Computed values

According to r²SCAN+SOC, intermetallic BaAgIn2 (R3m) has a density of states within about 0.2 eV of the Fermi level of 0.466 states/eV per atom and a mean Fermi velocity of 5.992 10⁵ m/s. At the r²SCAN level, Sn5Ge4Si (Imm2) (+0.75% shear strain between [001] and [100]) shows a density of states within about 0.2 eV of the Fermi level of 0.047 states/eV per atom, an energy relative to the unstrained cell of 0.206 meV/atom and a shear stress of 0.309 GPa. At the rVV10 level, W2SnS4Se2 (P3m1) shows a density of states within about 0.2 eV of the Fermi level of 0.246 states/eV per atom. At the PBEsol+SOC level, TiHfS2Se2 (C2/m) shows a density of states within about 0.2 eV of the Fermi level of 0.140 states/eV per atom. According to OFR2, intermetallic ZrNi5 (Cmmm) has a density of states within about 0.2 eV of the Fermi level of 1.019 states/eV per atom. According to r²SCAN+SOC, In4AlPBi4 (I-4m2) has a density of states within about 0.2 eV of the Fermi level of 0.065 states/eV per atom. According to SG4, intermetallic Ti5Cu (Cmmm) has a density of states within about 0.2 eV of the Fermi level of 1.493 states/eV per atom. According to HSE03, intermetallic Ti4In3 (P6/mmm) has a density of states within about 0.2 eV of the Fermi level of 0.433 states/eV per atom.